Computed values

1. WCl6 adsorbed on bare NiSi(010), in the setting Pnma, whose b is the shortest axis, coverage 0.89 per nm², intact: r²SCAN+rVV10 (remark: the thin slab distorts; the surface is metastable, as it has a lower form; at best metastable, as a reacted form is lower in r2SCAN+rVV10) shortest W-Si bond length between adsorbate and surface 2.50 Å, shortest Cl-Ni bond length between adsorbate and surface 2.29 Å, shortest Cl-Si bond length between adsorbate and surface 2.19 Å, largest change in W-Cl bond length on adsorption 0.392 Å